Calculations on the reaction O-H* + HfCl4 → O-HfCl3* + HCl at a full inhibitor layer of pinacolborane (bound by HBpin + H* → BC6H12O2* + H2; 3.3 per nm²), less one molecule per cell, on a-HfO2 (6.7 OH/nm²) (surface cell area 1.19 nm²) with HSE06-D3(BJ)//r2SCAN+rVV10 (remark: not checked against measurements; one patch of a glass that a learned potential made; the top may be a constrained point on the way into the layer) yield a transition-state level, with the zero of energy at the separated reactants of -0.70 eV and a transition-state destabilization by the inhibitor (positive if raised), inhibited minus uninhibited surface at their respective best sites of 1.07 eV. With transition-state theory on rev-vdW-DF2//r2SCAN+rVV10, we obtain for the reaction [C6H5N]H* + InMe3 → [C6H5N]InMe2* + CH4 (InMe3 = trimethylindium) at a full inhibitor layer of aniline (bound by aniline + OH* → C6H6N* + H2O; 4.5 per nm²), less one molecule per cell, on a-Al2O3 (7.2 OH/nm²) (at a gas pressure of 10 Pa, in a 1.11 nm² simulation cell) (remark: not checked against measurements; one patch of a glass that a learned potential made; the slab has a lower form; with estimated vibrations) an Arrhenius parameter Ea for the rate constant from the adsorbed state at 250 °C of 1.44 eV, a log10 of the rate constant from the adsorbed state in s⁻¹ at 250 °C of 0.9, a log10 of the back-reaction rate constant in s⁻¹ at 250 °C of 0.5 and a log10 of the reactive uptake coefficient at 250 °C of -10.7. With optB88-vdW//r2SCAN+rVV10, we obtain for the reaction CCTBA → Co2(CO)5(C6H10)* + CO (CCTBA = dicobalt hexacarbonyl tert-butylacetylene) at a full inhibitor layer of (dimethylamino)trimethylsilane (bound by SiMe3(NMe2) + H* → SiC3H9* + C2H7N; 0.7 per nm²) on methylated a-SiO2 representing SiOCH, with surface densities of 2.8 nm⁻² for Si-CH3 and 1.4 nm⁻² for OH (surface cell area 1.45 nm²) (remark: not checked against measurements; its electronic state is in doubt; one patch of a glass that a learned potential made; the slab may have a lower form) an energy change of reaction from isolated reactants to adsorbed products of 0.80 eV and a reaction energy from the separated reactants to the separated products of 1.14 eV. With transition-state theory on r2SCAN+rVV10, we obtain for the reaction [C4H9S]* + TiBr4 → Br* + [C4H9S]TiBr3 at a full inhibitor layer of butanethiol (bound by BuSH → C4H9S* + ½ H2; 5.7 per nm²), less one molecule per cell, on bare (0001) face of ruthenium (at a gas pressure of 10 Pa, in a 1.57 nm² simulation cell) (remark: not checked against measurements; from a constrained structure, not a true saddle; the adsorbed precursor is ionized, so this holds only at about one per cell; the products lie above the transition state; the separated products may be too high; the top may be a constrained point on the way into the layer; with estimated vibrations) a common logarithm of the net per-site reaction rate in s⁻¹ at 250 °C, competition from other reactions ignored of -3.1, a common logarithm of the net per-site reaction rate in s⁻¹ at 400 °C, competition from other reactions ignored of -1.2 and a common logarithm of the net per-site reaction rate in s⁻¹ at 550 °C, competition from other reactions ignored of 0.0. With transition-state theory on r2SCAN+rVV10, we obtain for AlCl3 adsorbed on a full inhibitor layer of aniline (bound by aniline → C6H6N* + ½ H2; 5.4 per nm²), less one molecule per cell, on bare Cu(111) (1.48 nm² cell) (remark: not checked against measurements; it binds more strongly between the inhibitors; rates may be too high at low temperature; with estimated vibrations) a molecular desorption activation energy from the local Arrhenius slope at 250 °C of 0.92 eV, a log10 of the prefactor of molecular desorption in s⁻¹ at 250 °C of 16.4, a log10 k_des (k_des in s⁻¹) for desorption of the intact molecule at 150 °C of 5.5, a log10 k_des (k_des in s⁻¹) for desorption of the intact molecule at 250 °C of 7.6 and a log10 k_des (k_des in s⁻¹) for desorption of the intact molecule at 350 °C of 9.0. With transition-state theory on r2SCAN+rVV10, we obtain for MoCl5 adsorbed on 0.50 ML O/W(110) in the (2×1) phase (3-fold hollow sites) (at a gas pressure of 10 Pa, in a 1.13 nm² simulation cell) (remark: not checked against measurements) a log10 of the equilibrium fractional coverage by the intact molecule at 250 °C, ignoring reactions of 0.0. Calculations on the reaction CoCp2 → C10H9Co* + H* (by C-H scission; CoCp2 = bis(cyclopentadienyl)cobalt) at a full inhibitor layer of acetic acid (bound by AcOH → C2H3O2* + ½ H2; 6.8 per nm²), less one molecule per cell, on bare Co(0001) (1.47 nm² cell, gas at 10 Pa) with transition-state theory on rev-vdW-DF2//r2SCAN+rVV10 (remark: not checked against measurements; assumes that the H is carried off; its electronic state is in doubt; the inhibitors move aside, over an unknown barrier; with estimated vibrations) yield a common logarithm of the net per-site reaction rate in s⁻¹ at 150 °C, competition from other reactions ignored of -5.9, a common logarithm of the net per-site reaction rate in s⁻¹ at 250 °C, competition from other reactions ignored of -5.0 and a common logarithm of the net per-site reaction rate in s⁻¹ at 350 °C, competition from other reactions ignored of -4.4. Calculations on the reaction Ru(EtCp)2 → C14H17Ru* + H* (by C-H scission, on the surface's metal atoms; Ru(EtCp)2 = bis(ethylcyclopentadienyl)ruthenium) at a full inhibitor layer of butanoic acid (bound by nPrCOOH → C4H7O2* + ½ H2; 5.6 per nm²) on clean TiN(100) (at a gas pressure of 10 Pa, in a 1.78 nm² simulation cell) with transition-state theory on rev-vdW-DF2//r2SCAN+rVV10 (remark: not checked against measurements; from a constrained structure, not a true saddle; the final products' energy is unknown; with estimated vibrations) yield a common logarithm of the net per-site reaction rate in s⁻¹ at 150 °C, competition from other reactions ignored of -51.8, a common logarithm of the net per-site reaction rate in s⁻¹ at 250 °C, competition from other reactions ignored of -42.1 and a common logarithm of the net per-site reaction rate in s⁻¹ at 350 °C, competition from other reactions ignored of -35.5.